Simulation summary

compound & space group & system & method & density of states within about 0.4 eV of the Fermi energy [states/eV per atom] & strain energy [meV per atom] & tension-positive uniaxial stress [GPa] \\
\hline
orthorhombic Cu$_2$SrO$_3$ & Pmmn & -2% uniaxial strain along [001] & DFT (PBEsol) & 0.305 & 1.889 & -2.031 \\